When the (100) surface of Zr$_2$Ge [P4/nmm] (9.8 Å thick layer) is calculated with PBEsol, the work function is 3.69 eV.
We ran r2SCAN on SrCuBi [P4/nmm] and found that its lattice constant a is 4.754 Å and its lattice constant c is 7.235 Å.
When an As-for-Se substitution (site 1 of 3) in ZrSn$_4$S$_7$Se$_3$ [P3m1] (1/9 substitution) is calculated with LDA (remark: doubtful), the net spin moment of the cell is 0.002 μB and the largest spin moment on one atom is 0.001 μB.
When an In-for-Al substitution in Ta$_2$NiAl$_3$ [R-3m] (1/12 substitution) is calculated with r²SCAN+SOC, the density of states within about 0.4 eV of the Fermi level is 0.520 states/eV per atom.
We ran rVV10 on a neutral vacant S site (site 6 of 7) in ordered MoS$_{1.75}$Te$_{0.25}$ [Cm] (24-atom simulation cell, with respect to the elemental phases) and found that its defect formation energy is 2.90 eV.
When a neutral Br-on-Pb antisite defect (site 2 of 2) in ordered K$_{0.5}$Na$_{0.5}$PbBr$_3$ [R3] (30-atom simulation cell, with respect to the elemental phases) is calculated with SevenNet-l3i5 (machine-learned potential), the defect formation energy is 2.76 eV.
We ran PBEsol on SrI4 [P-1] and found that its lattice constant a is 6.213 Å, its lattice constant b is 8.713 Å and its lattice constant c is 8.799 Å.
When the (001) surface of SnO2 [Pnma] (16.9 Å film) is calculated with PBEsol, the calculated band gap is 1.38 eV. Experimentally, bulk SnO2 (rutile, P42/mnm) has a band gap of 3.5 eV.
We ran PBEsol on a Sn-for-Rh substitution in B2 RhIn (1/16 substitution) and found that its substitution energy is 2.71 eV.
We ran SevenNet-0 (machine-learned potential) on Cs$_2$LiCdF$_6$ [Fm-3m] and found that its volume is 17.7 Å³ per atom.
When the (110) surface of Nb$_3$Cr [Fm-3m] (4.5 Å thick layer) is calculated with r2SCAN, the density of states within about 0.2 eV of the Fermi level is 1.482 states/eV per atom.
We ran PBEsol on a neutral Sc-on-La antisite defect (site 2 of 2) in La$_3$ScO$_6$ [Amm2] (30-atom simulation cell, with respect to the elemental phases) and found that its defect formation energy is 0.68 eV.
We ran r2SCAN on 4H-GeC [P6$_3$mc] and found that its volume is 11.9 Å³ per atom.
When the (110) surface of Hf$_2$CN [P4/nmm] (6.8 Å thick layer) is calculated with mBEEF (remark: doubtful: it includes the strain energy of another functional's geometry), the surface energy is 1.56 J/m².
We ran rev-vdW-DF2 on a Na-for-Sr substitution in SrBi$_2$O$_4$ [C2/m] (1/4 substitution) (remark: doubtful: it includes the strain energy of another functional's geometry) and found that its substitution energy is 4.89 eV.
When Nb5Si3 [Fmmm] is calculated with r²SCAN+rVV10, the density of states within about 0.4 eV of the Fermi level is 0.382 states/eV per atom.